Relaxed structures from a DFT study of these cases:
- B on Si's site with added H near the interface of SiO2 on Si(001) (model 3)
- B on Si's site near the interface of SiO2 on Si(001) (model 3)

They can include metastable forms and reference structures, such as a clean host or a free molecule. Learned potentials proposed many of the starting structures, and made any amorphous part.

A periodic cell (BH7O69Si132, charge -2), relaxed in r2SCAN:
209
Lattice="10.8886 0 0 0 10.8886 0 0.5359 0.1607 30.0152" pbc="T T T"
O 2.814 8.222 0.126
O 8.303 2.736 0.227
Si 4.391 4.094 0.599
Si 1.672 7.124 0.598
Si 3.938 9.341 0.606
Si 1.284 1.29 0.664
Si 9.153 9.102 0.729
Si 7.247 1.578 0.758
Si 9.411 3.796 0.85
Si 7.446 7.404 0.757
Si 2.822 5.421 1.819
Si 2.827 0.064 1.943
Si 5.571 8.238 1.929
Si 5.657 2.775 2.037
Si 8.3 5.545 1.966
Si 0.093 8.221 1.962
Si 10.923 2.615 2.146
Si 8.305 10.863 2.068
Si 4.205 6.793 3.241
Si 4.206 1.414 3.32
Si 1.47 4.11 3.288
Si 1.442 9.606 3.328
Si 6.948 4.194 3.381
Si 9.695 6.821 3.369
Si 6.83 9.604 3.388
Si 9.613 1.293 3.504
Si 2.835 8.19 4.615
Si 5.518 0.077 4.749
Si 2.834 2.78 4.676
Si 8.271 2.776 4.736
Si 0.147 5.462 4.715
Si 5.533 5.509 4.709
Si 8.261 8.21 4.677
Si 0.128 10.884 4.804
Si 1.492 6.86 6.046
Si 4.151 9.561 6.045
Si 1.474 1.428 6.076
Si 6.888 1.443 6.095
Si 4.177 4.146 6.063
Si 9.654 4.12 6.079
Si 6.9 6.875 6.064
Si 9.603 9.545 6.099
Si 2.812 0.05 7.418
Si 8.258 0.068 7.44
Si 5.534 2.806 7.438
Si 2.831 5.514 7.437
Si 8.271 5.497 7.4
Si 5.531 8.239 7.427
Si 10.99 8.195 7.42
Si 10.998 2.771 7.455
Si 4.16 1.438 8.763
Si 9.613 1.427 8.823
Si 1.465 4.15 8.798
Si 6.91 4.168 8.787
Si 9.624 6.846 8.773
Si 4.181 6.885 8.814
Si 1.435 9.59 8.778
Si 6.872 9.617 8.797
Si 5.504 0.12 10.14
Si 10.975 5.497 10.144
Si 8.248 8.22 10.104
Si 10.981 0.054 10.163
Si 2.836 2.796 10.153
Si 8.248 2.816 10.175
Si 5.563 5.527 10.16
Si 2.795 8.261 10.16
Si 1.47 1.435 11.505
Si 6.821 1.499 11.524
Si 4.208 4.164 11.518
Si 9.625 4.171 11.545
Si 1.437 6.862 11.498
Si 6.913 6.9 11.527
Si 9.581 9.567 11.476
Si 4.139 9.673 11.509
Si 2.846 5.532 12.84
Si 10.9 8.167 12.841
Si 5.521 8.316 12.805
Si 8.169 10.945 12.754
Si 2.805 0.13 12.944
Si 11.011 2.787 12.854
Si 8.272 5.548 12.924
Si 5.528 2.878 12.995
Si 9.517 1.414 14.045
Si 1.369 9.541 14.123
Si 1.5 4.167 14.201
Si 4.201 6.957 14.158
Si 6.855 9.652 14.204
Si 4.145 1.522 14.386
Si 6.904 4.288 14.369
Si 9.586 6.9 14.357
Si 10.791 10.842 15.375
Si 8.396 2.839 15.527
Si 2.756 8.259 15.488
Si 10.994 5.411 15.585
Si 5.741 5.984 15.645
Si 8.071 8.249 15.642
Si 5.546 0.123 15.653
Si 2.992 3.121 15.752
O 0.93 1.026 16.066
Si 1.699 6.626 16.828
B 6.793 7.268 16.842
Si 7.249 1.305 16.876
Si 4.21 4.79 16.855
Si 4.067 9.607 16.863
Si 9.283 9.81 16.878
Si 9.921 3.868 16.999
Si 0.668 2.189 17.188
O 2.211 2.762 17.194
O 8.313 0.156 17.402
O 2.948 5.717 17.401
H 7.467 6.521 17.497
H 3.199 10.482 17.708
O 0.947 7.266 18.134
Si 5.614 8.354 18.082
O 6.743 2.165 18.185
O 4.99 4.16 18.153
O 9.892 9.078 18.235
O 11.207 1.276 18.511
Si 6.269 3.538 18.907
Si 10.522 7.75 18.926
O 6.177 9.655 19.032
O 7.442 4.634 19.123
O 9.419 6.574 19.05
O 4.987 7.358 19.277
Si 8.771 5.286 19.816
Si 10.927 1.236 20.078
H 9.771 4.28 20.141
O 5.764 3.112 20.382
O 11.055 8.164 20.415
O 4.761 0.646 20.545
O 9.339 1.163 20.455
Si 5.766 10.255 20.477
O 0.659 2.568 20.719
O 0.718 10.785 20.722
Si 4.776 7.503 20.864
O 3.25 2.696 21.107
Si 4.756 2.145 21.169
O 7.081 10.806 21.229
O 1.744 4.871 21.334
O 8.286 5.919 21.257
O 3.247 7.113 21.277
O 5.066 9.041 21.311
Si 10.96 9.452 21.372
Si 8.6 0.241 21.563
Si 1.814 3.255 21.584
O 5.754 6.521 21.699
O 9.395 9.73 21.694
Si 2.487 6.024 22.18
Si 7.105 5.924 22.331
O 5.295 2.216 22.714
O 0.801 9.156 22.788
O 6.863 4.412 22.874
O 8.662 1.009 22.989
O 1.486 2.859 23.119
O 3.599 5.237 23.07
O 1.475 6.693 23.254
O 7.525 6.874 23.595
Si 6.095 3.245 23.674
H 1.829 3.389 23.844
Si 0.681 7.958 23.857
O 10.033 7.545 24.11
Si 8.119 1.13 24.489
O 7.116 2.389 24.595
Si 3.901 5.034 24.626
O 5.086 3.958 24.727
Si 8.623 7.116 24.745
O 7.345 10.647 24.911
O 2.566 4.375 25.29
O 4.247 6.455 25.303
O 1.3 8.429 25.273
O 9.389 1.415 25.459
O 8.801 5.703 25.537
O 5.571 8.739 25.727
H 2.776 10.448 25.701
O 8.125 8.279 25.783
Si 7.015 9.457 25.955
O 0.785 2.679 26.185
Si 2.138 9.297 26.349
Si 4.643 7.582 26.391
Si 10.187 2.179 26.627
Si 2.051 3.585 26.602
O 3.299 8.304 26.947
O 9.374 3.528 27.04
Si 9.037 5.12 27.019
O 3.235 2.65 27.17
O 5.437 4.132 27.408
O 6.99 10.148 27.433
O 1.145 9.859 27.51
O 5.466 6.808 27.564
O 5.418 1.421 27.698
O 1.712 4.7 27.711
O 10.275 5.973 27.653
O 10.388 1.094 27.819
Si 4.643 2.818 27.943
O 7.7 5.367 27.887
Si 6.11 5.428 28.125
Si 6.186 0.212 28.468
Si 11.078 10.688 28.526
Si 0.628 5.511 28.587
O 9.961 9.691 29.155
O 1.399 6.751 29.274
H 7.691 7.346 29.336
O 5.111 10.188 29.269
O 7.228 0.927 29.466
O 4.409 3.122 29.522
H 2.324 2.4 29.679
O 10.904 4.487 29.658
O 5.809 5.332 29.719
O 1.021 0.299 29.816

A periodic cell (BH7O69Si132, charge -2), relaxed in r2SCAN:
209
Lattice="10.8886 0 0 0 10.8886 0 0.5359 0.1607 30.0152" pbc="T T T"
O 2.812 8.229 0.144
O 8.304 2.744 0.241
Si 4.386 4.102 0.621
Si 1.67 7.132 0.614
Si 3.932 9.35 0.624
Si 1.283 1.291 0.679
Si 9.15 9.11 0.74
Si 7.246 1.59 0.774
Si 7.444 7.409 0.764
Si 9.416 3.799 0.865
Si 2.815 5.428 1.836
Si 5.57 8.244 1.938
Si 2.825 0.072 1.962
Si 8.302 5.553 1.973
Si 0.091 8.23 1.974
Si 5.658 2.785 2.053
Si 8.302 10.87 2.08
Si 10.921 2.614 2.162
Si 4.207 1.422 3.333
Si 1.465 4.113 3.301
Si 4.203 6.8 3.25
Si 1.44 9.613 3.341
Si 6.95 4.204 3.392
Si 9.694 6.828 3.378
Si 6.828 9.61 3.397
Si 9.609 1.296 3.519
Si 2.834 8.197 4.624
Si 2.833 2.786 4.685
Si 8.269 2.784 4.746
Si 0.143 5.468 4.724
Si 5.532 5.517 4.716
Si 8.26 8.217 4.684
Si 5.517 0.083 4.76
Si 0.126 10.889 4.814
Si 1.473 1.434 6.083
Si 6.888 1.451 6.103
Si 9.649 4.129 6.088
Si 4.176 4.153 6.069
Si 1.49 6.866 6.052
Si 6.898 6.882 6.068
Si 4.15 9.568 6.053
Si 9.602 9.551 6.107
Si 2.81 0.056 7.423
Si 8.258 0.075 7.445
Si 5.532 2.814 7.443
Si 2.83 5.521 7.44
Si 8.264 5.507 7.409
Si 5.532 8.244 7.429
Si 10.989 8.202 7.425
Si 10.996 2.778 7.457
Si 4.161 1.444 8.764
Si 9.614 1.435 8.825
Si 1.463 4.156 8.798
Si 6.901 4.177 8.797
Si 4.181 6.892 8.813
Si 9.62 6.856 8.776
Si 1.436 9.595 8.783
Si 6.873 9.622 8.796
Si 5.501 0.117 10.135
Si 10.973 5.505 10.138
Si 8.251 8.233 10.109
Si 10.984 0.063 10.165
Si 2.833 2.801 10.15
Si 8.244 2.82 10.174
Si 5.553 5.536 10.17
Si 2.802 8.267 10.161
Si 1.482 1.433 11.505
Si 6.819 1.491 11.512
Si 4.195 4.163 11.524
Si 9.621 4.183 11.535
Si 1.438 6.866 11.488
Si 6.906 6.918 11.525
Si 9.592 9.578 11.482
Si 4.141 9.678 11.515
Si 11.014 2.796 12.83
Si 2.839 5.546 12.844
Si 10.934 8.188 12.836
Si 5.525 8.333 12.82
Si 8.162 10.943 12.758
Si 8.266 5.561 12.908
Si 2.807 0.128 12.957
Si 5.506 2.843 12.976
Si 9.543 1.408 14.021
Si 1.496 4.16 14.194
Si 4.177 6.984 14.157
Si 1.409 9.527 14.161
Si 6.842 9.685 14.232
Si 6.866 4.283 14.302
Si 9.576 6.944 14.317
Si 4.157 1.488 14.414
Si 8.326 2.81 15.448
Si 10.786 10.823 15.36
Si 11.028 5.51 15.537
Si 5.718 5.948 15.583
Si 2.862 8.333 15.571
Si 8.073 8.263 15.633
Si 5.524 0.086 15.737
Si 2.995 3.104 15.731
O 0.93 0.985 16.089
B 6.924 7.066 16.745
Si 10.017 3.783 16.759
Si 4.178 4.793 16.821
Si 1.731 6.689 16.819
Si 7.231 1.334 16.89
Si 9.269 9.839 16.883
H 7.749 6.222 17.035
Si 4.373 9.373 17.054
Si 0.737 2.12 17.224
O 2.253 2.717 17.198
O 8.322 0.205 17.404
O 2.913 5.699 17.38
H 3.461 10.263 17.864
O 4.923 4.131 18.111
H 9.5 4.204 18.079
O 0.911 7.27 18.103
O 6.834 2.299 18.161
O 9.936 9.165 18.235
Si 6.136 7.913 18.466
O 11.183 1.31 18.56
Si 6.261 3.65 18.874
Si 10.506 7.789 18.905
O 7.34 4.837 19.045
O 9.363 6.659 18.99
O 6.38 9.468 19.186
O 4.863 7.263 19.383
Si 7.805 6.389 19.511
Si 10.905 1.209 20.134
O 5.767 3.187 20.341
O 4.907 0.663 20.447
O 11.073 8.155 20.39
O 9.316 1.092 20.489
Si 5.816 10.193 20.522
O 0.726 10.763 20.745
O 0.626 2.539 20.786
O 3.258 2.622 21.024
Si 4.64 7.517 20.957
Si 4.8 2.152 21.096
O 8.068 6.169 21.158
O 4.933 9.079 21.322
O 1.742 4.806 21.358
O 3.109 7.139 21.36
Si 10.988 9.412 21.382
O 7.077 10.714 21.398
Si 8.613 0.169 21.628
Si 1.851 3.19 21.589
O 9.424 9.667 21.723
O 5.589 6.597 21.9
Si 2.412 5.983 22.23
Si 7.021 6.019 22.357
O 5.317 2.256 22.651
O 6.885 4.466 22.83
O 0.843 9.094 22.785
O 8.746 0.946 23.042
O 1.619 2.762 23.133
O 3.551 5.218 23.099
O 1.374 6.599 23.313
Si 6.123 3.28 23.614
O 7.495 6.896 23.653
H 1.948 3.311 23.849
Si 0.658 7.928 23.881
O 9.995 7.597 24.14
Si 8.125 1.131 24.505
O 7.147 2.411 24.522
Si 3.916 5.026 24.639
O 5.128 3.977 24.696
Si 8.602 7.141 24.787
O 7.317 10.673 24.944
O 2.607 4.339 25.321
O 4.247 6.452 25.318
O 1.294 8.403 25.288
O 9.361 1.423 25.516
O 8.806 5.727 25.572
O 5.553 8.753 25.744
H 2.757 10.437 25.692
O 8.107 8.299 25.832
Si 6.995 9.475 25.981
O 0.772 2.686 26.198
Si 4.631 7.588 26.402
Si 2.125 9.291 26.353
Si 2.042 3.581 26.625
Si 10.18 2.193 26.661
O 3.287 8.306 26.961
O 9.376 3.546 27.077
Si 9.024 5.133 27.051
O 3.2 2.635 27.232
O 5.387 4.149 27.423
O 1.133 9.865 27.512
O 6.972 10.158 27.461
O 5.453 6.822 27.582
O 5.413 1.439 27.715
O 1.69 4.721 27.706
O 10.246 5.991 27.712
O 10.396 1.114 27.857
O 7.671 5.358 27.901
Si 4.621 2.823 27.971
Si 6.083 5.436 28.138
Si 6.174 0.228 28.489
Si 11.082 10.694 28.541
Si 0.621 5.52 28.607
O 9.961 9.7 29.169
O 1.399 6.757 29.292
H 7.692 7.347 29.344
O 5.094 10.212 29.292
O 7.22 0.941 29.486
O 4.41 3.12 29.556
H 2.317 2.408 29.699
O 10.926 4.483 29.684
O 5.791 5.342 29.734
O 1.037 0.289 29.83

A periodic cell (BH7O69Si132, charge +2), relaxed in r2SCAN:
209
Lattice="10.8886 0 0 0 10.8886 0 0.5359 0.1607 30.0152" pbc="T T T"
O 8.324 2.683 0.237
O 2.806 8.17 0.158
Si 1.659 7.077 0.609
Si 3.923 9.294 0.621
Si 1.269 1.234 0.693
Si 4.366 4.072 0.651
Si 7.434 7.336 0.734
Si 9.12 9.052 0.714
Si 7.246 1.549 0.76
Si 9.449 3.731 0.839
Si 2.796 5.381 1.855
Si 8.315 5.487 1.939
Si 5.567 8.172 1.917
Si 0.071 8.18 1.954
Si 2.821 10.898 1.959
Si 5.662 2.738 2.052
Si 8.288 10.809 2.066
Si 0.044 2.563 2.176
Si 4.206 6.734 3.233
Si 4.214 1.355 3.312
Si 1.468 4.053 3.309
Si 1.439 9.541 3.318
Si 6.972 4.139 3.368
Si 9.696 6.759 3.351
Si 6.826 9.531 3.377
Si 9.612 1.221 3.494
Si 2.833 8.12 4.599
Si 2.84 2.71 4.67
Si 8.275 2.705 4.722
Si 0.138 5.4 4.713
Si 5.54 5.443 4.686
Si 8.258 8.137 4.658
Si 5.515 10.896 4.738
Si 0.126 10.809 4.792
Si 4.195 4.07 6.036
Si 1.5 6.786 6.025
Si 6.903 6.791 6.038
Si 4.154 9.476 6.02
Si 1.48 1.346 6.051
Si 6.901 1.362 6.069
Si 9.656 4.04 6.061
Si 9.607 9.462 6.072
Si 5.544 2.721 7.407
Si 11.004 2.684 7.424
Si 2.843 5.431 7.402
Si 8.26 5.405 7.372
Si 10.99 8.111 7.388
Si 5.539 8.154 7.395
Si 2.81 10.844 7.383
Si 8.268 10.871 7.409
Si 4.173 1.332 8.702
Si 1.481 4.055 8.748
Si 9.62 6.753 8.717
Si 1.437 9.495 8.744
Si 9.629 1.331 8.787
Si 6.919 4.06 8.767
Si 4.196 6.792 8.774
Si 6.893 9.52 8.754
Si 2.846 2.673 10.079
Si 8.268 2.699 10.148
Si 5.569 5.424 10.121
Si 10.966 5.398 10.062
Si 8.27 8.126 10.061
Si 2.802 8.162 10.105
Si 5.517 10.904 10.075
Si 10.995 10.857 10.136
Si 4.215 4.015 11.436
Si 1.422 6.753 11.399
Si 9.615 9.452 11.448
Si 4.149 9.584 11.437
Si 1.499 1.336 11.463
Si 6.829 1.354 11.481
Si 9.655 4.068 11.482
Si 6.941 6.794 11.461
Si 2.766 5.338 12.679
Si 5.488 8.168 12.699
Si 8.198 10.815 12.729
Si 11.028 2.683 12.798
Si 8.312 5.448 12.842
Si 10.98 8.085 12.8
Si 5.541 2.734 12.921
Si 2.843 10.925 12.898
Si 4.083 6.761 13.926
Si 9.569 1.294 14.01
Si 1.445 9.462 14.112
Si 1.52 4.033 14.162
Si 6.944 4.146 14.228
Si 6.777 9.461 14.208
Si 9.661 6.778 14.262
Si 4.158 1.421 14.357
Si 5.698 5.832 15.336
Si 10.864 10.767 15.35
Si 8.407 2.735 15.446
Si 2.86 8.127 15.42
Si 11.112 5.412 15.527
Si 8.267 8.162 15.592
Si 5.635 0.152 15.676
Si 3.05 3.039 15.706
B 6.42 7.596 15.905
O 1.016 0.89 16.114
Si 4.944 8.915 16.158
Si 10.109 3.697 16.751
Si 4.238 4.752 16.778
Si 1.778 6.595 16.849
Si 7.334 1.288 16.907
Si 9.347 9.814 16.868
Si 0.824 2.05 17.23
O 2.34 2.657 17.185
O 3.019 5.675 17.405
O 8.328 10.977 17.436
H 7.042 7.506 17.774
H 9.615 4.107 18.084
O 5.048 4.162 18.062
O 0.993 7.214 18.141
O 6.839 2.192 18.181
H 4.504 7.853 18.152
O 9.984 9.09 18.19
O 0.34 1.287 18.568
O 6.888 7.339 18.78
Si 6.309 3.563 18.855
O 7.462 4.742 18.904
O 9.414 6.631 18.945
Si 10.595 7.784 18.924
Si 5.404 8.124 19.303
O 5.668 9.732 19.389
Si 7.984 6.145 19.473
Si 10.958 1.339 20.16
O 5.848 3.243 20.351
O 11.059 8.219 20.403
O 9.367 1.319 20.524
O 0.727 2.719 20.648
O 4.623 0.901 20.798
Si 5.59 10.513 20.847
O 0.7 10.86 20.785
O 3.299 3.114 21.036
O 7.833 6.301 21.039
O 7.052 0.152 21.204
Si 4.741 2.464 21.247
O 1.642 5.098 21.421
Si 10.9 9.511 21.383
Si 4.771 7.785 21.519
O 9.306 9.786 21.538
Si 8.595 0.354 21.586
Si 1.81 3.469 21.578
O 3.227 7.325 21.593
O 5.016 9.367 21.871
Si 2.414 6.145 22.385
O 5.694 6.815 22.406
Si 7.166 6.144 22.522
O 5.291 2.583 22.758
O 0.664 9.2 22.805
O 7.087 4.58 22.894
O 8.696 0.986 23.055
O 1.511 2.921 23.058
O 3.524 5.262 23.16
O 1.437 6.808 23.466
O 8.013 7.029 23.543
Si 6.229 3.473 23.735
H 1.935 3.302 23.837
Si 0.785 8.173 24.043
Si 8.093 1.143 24.545
O 7.168 2.474 24.57
Si 3.908 5.091 24.719
O 10.251 7.784 24.658
O 5.308 4.3 24.765
O 7.239 10.694 24.912
Si 8.781 7.236 24.955
O 1.678 8.863 25.17
O 2.7 4.179 25.302
O 4.032 6.533 25.41
O 9.334 1.372 25.546
O 8.802 5.77 25.641
O 5.511 8.736 25.715
O 8.055 8.346 25.878
Si 6.926 9.503 25.978
O 0.744 2.64 26.149
H 3.032 10.741 26.16
Si 4.585 7.628 26.473
Si 2.296 9.525 26.513
Si 2.003 3.532 26.614
Si 10.163 2.171 26.674
O 9.368 3.534 27.061
Si 8.977 5.107 27.107
O 3.327 8.41 27.122
O 3.09 2.591 27.338
O 6.904 10.186 27.442
O 5.236 4.146 27.456
O 1.597 4.76 27.567
O 5.446 6.811 27.58
O 1.115 9.904 27.557
O 5.348 1.44 27.743
O 10.145 5.975 27.84
O 10.375 1.13 27.899
O 7.587 5.253 27.898
Si 4.53 2.799 28.032
Si 6.009 5.403 28.15
Si 6.12 0.229 28.5
Si 0.595 5.479 28.604
Si 11.032 10.696 28.579
O 9.908 9.671 29.153
O 1.404 6.689 29.293
H 7.677 7.271 29.317
O 5.066 10.185 29.301
O 7.19 0.921 29.482
O 4.366 3.076 29.622
H 2.288 2.317 29.68
O 10.996 4.374 29.669
O 5.737 5.323 29.752
O 0.939 0.245 29.917

A periodic cell (BH7O69Si132, charge +2), relaxed in r2SCAN:
209
Lattice="10.8886 0 0 0 10.8886 0 0.5359 0.1607 30.0152" pbc="T T T"
O 2.811 8.215 0.153
O 8.314 2.719 0.256
Si 1.273 1.273 0.641
Si 4.386 4.085 0.579
Si 1.662 7.115 0.575
Si 3.938 9.335 0.592
Si 7.248 1.566 0.745
Si 7.434 7.382 0.74
Si 9.134 9.089 0.706
Si 9.424 3.791 0.835
Si 2.823 5.415 1.831
Si 2.821 0.057 1.944
Si 5.573 8.223 1.933
Si 5.649 2.762 2.04
Si 8.293 5.534 1.97
Si 0.08 8.215 1.962
Si 0.06 2.615 2.146
Si 8.307 10.845 2.082
Si 4.204 6.784 3.232
Si 4.206 1.397 3.312
Si 1.476 4.106 3.291
Si 1.441 9.593 3.309
Si 6.943 4.179 3.368
Si 9.693 6.809 3.362
Si 6.831 9.588 3.388
Si 9.622 1.29 3.482
Si 2.836 8.179 4.627
Si 2.839 2.764 4.688
Si 8.271 2.764 4.743
Si 0.148 5.452 4.725
Si 5.536 5.5 4.718
Si 8.265 8.193 4.694
Si 5.518 0.064 4.758
Si 0.131 10.867 4.808
Si 1.493 6.848 6.044
Si 4.151 9.551 6.044
Si 1.477 1.408 6.072
Si 6.893 1.427 6.09
Si 4.184 4.133 6.059
Si 9.654 4.109 6.076
Si 6.901 6.858 6.069
Si 9.608 9.533 6.098
Si 2.836 5.499 7.448
Si 8.273 5.478 7.426
Si 5.529 8.225 7.44
Si 11.001 8.181 7.439
Si 2.816 10.92 7.44
Si 8.261 0.052 7.454
Si 5.543 2.791 7.455
Si 10.999 2.752 7.463
Si 4.168 1.424 8.769
Si 9.618 1.409 8.823
Si 1.471 4.13 8.792
Si 6.91 4.148 8.806
Si 9.63 6.832 8.78
Si 4.18 6.872 8.816
Si 1.44 9.573 8.794
Si 6.873 9.602 8.797
Si 8.25 8.206 10.118
Si 5.511 0.099 10.164
Si 2.841 2.78 10.169
Si 8.258 2.787 10.203
Si 5.56 5.516 10.184
Si 10.988 5.472 10.159
Si 2.802 8.238 10.19
Si 10.983 10.928 10.188
Si 1.479 1.419 11.51
Si 6.829 1.472 11.545
Si 9.637 4.149 11.55
Si 4.2 4.153 11.528
Si 1.44 6.835 11.514
Si 6.92 6.888 11.531
Si 9.576 9.552 11.487
Si 4.146 9.654 11.525
Si 10.895 8.143 12.85
Si 5.539 8.297 12.836
Si 8.174 10.913 12.81
Si 11.029 2.768 12.881
Si 2.844 5.508 12.888
Si 8.282 5.528 12.925
Si 2.808 0.112 12.96
Si 5.526 2.861 13
Si 9.551 1.382 14.066
Si 1.369 9.513 14.112
Si 1.506 4.139 14.247
Si 4.199 6.962 14.18
Si 6.917 4.272 14.349
Si 6.825 9.637 14.269
Si 4.155 1.508 14.378
Si 9.581 6.87 14.36
Si 10.811 10.792 15.407
Si 8.352 2.772 15.515
Si 2.759 8.264 15.502
Si 11.037 5.463 15.626
Si 5.534 0.141 15.699
Si 5.73 5.92 15.666
Si 8.127 8.239 15.701
Si 3.033 3.087 15.774
O 1.002 0.946 16.068
B 6.568 7.462 16.67
Si 10.07 3.699 16.822
Si 7.245 1.288 16.94
Si 4.198 4.759 16.915
Si 1.741 6.66 16.89
Si 4.005 9.669 16.859
Si 9.312 9.812 16.968
O 2.311 2.662 17.229
Si 0.803 2.042 17.25
O 8.319 0.147 17.441
O 2.952 5.7 17.43
H 3.137 10.515 17.727
Si 5.505 8.428 18.143
O 6.802 2.216 18.202
O 4.966 4.12 18.192
H 9.598 4.065 18.17
O 1.03 7.35 18.171
O 9.911 9.073 18.3
O 0.343 1.189 18.539
Si 6.302 3.584 18.925
O 7.455 4.743 18.935
O 9.581 6.498 19.02
Si 10.603 7.768 18.999
O 6.126 9.713 19.006
H 7.269 7.223 19.286
O 4.855 7.429 19.279
Si 8.121 6.076 19.613
Si 10.991 1.238 20.14
O 5.886 3.191 20.419
O 4.825 0.74 20.523
O 9.406 1.191 20.498
O 11.09 8.185 20.478
Si 5.781 10.319 20.489
O 0.753 2.619 20.618
O 0.785 10.801 20.791
Si 4.732 7.566 20.903
O 3.334 2.813 21.033
Si 4.819 2.231 21.179
O 8.236 5.89 21.215
O 7.146 10.804 21.167
O 1.763 4.921 21.342
O 3.224 7.181 21.34
O 5.067 9.105 21.3
Si 1.878 3.304 21.544
Si 11.01 9.476 21.456
Si 8.638 0.265 21.595
O 5.765 6.571 21.649
O 9.441 9.758 21.731
Si 2.488 6.055 22.233
Si 7.082 5.956 22.359
O 5.32 2.262 22.724
O 6.844 4.464 22.914
O 0.841 9.162 22.86
O 8.637 1.034 23.008
O 1.554 2.818 23.047
O 3.627 5.271 23.085
O 1.477 6.691 23.316
O 7.542 6.926 23.573
Si 6.099 3.278 23.72
H 1.843 3.329 23.809
Si 0.689 7.958 23.928
O 10.035 7.556 24.132
Si 8.099 1.139 24.517
O 7.124 2.42 24.626
Si 3.886 5.042 24.651
O 5.076 3.972 24.763
Si 8.621 7.138 24.759
O 7.305 10.662 24.911
O 2.543 4.355 25.267
O 1.29 8.414 25.35
O 4.211 6.454 25.354
O 9.37 1.389 25.491
O 8.763 5.714 25.54
O 5.558 8.733 25.733
H 2.768 10.454 25.723
O 8.118 8.299 25.789
Si 6.996 9.463 25.951
O 0.772 2.659 26.178
Si 4.632 7.59 26.422
Si 2.145 9.308 26.392
Si 10.176 2.177 26.636
Si 2.035 3.571 26.583
O 9.371 3.532 27.045
Si 9.02 5.12 27.014
O 3.308 8.326 27.005
O 3.221 2.646 27.171
O 5.421 4.138 27.429
O 6.982 10.147 27.436
O 5.467 6.82 27.595
O 1.162 9.878 27.565
O 5.413 1.43 27.715
O 1.698 4.689 27.698
O 10.258 5.977 27.655
O 10.383 1.114 27.856
Si 4.625 2.821 27.937
O 7.697 5.359 27.91
Si 6.107 5.433 28.129
Si 6.181 0.212 28.457
Si 11.058 10.694 28.538
Si 0.621 5.509 28.559
O 9.932 9.682 29.15
O 1.399 6.742 29.266
H 7.675 7.32 29.325
O 5.109 10.192 29.279
O 7.226 0.91 29.478
O 4.383 3.117 29.531
H 2.31 2.348 29.626
O 10.911 4.501 29.666
O 5.811 5.33 29.737
O 0.95 0.274 29.886
